Computed values

According to r²SCAN, CsFeMoO5 (P3121, trigonal) has a largest atomic magnetic moment of 3.45 μB, a saturation magnetization of 0.00 T and a min(E_non-FM) − EFM of -321 meV per magnetic atom. According to r2SCAN+rVV10, GaN6P3 (P212121, orthorhombic) has a V/N of 11.0 Å³/atom.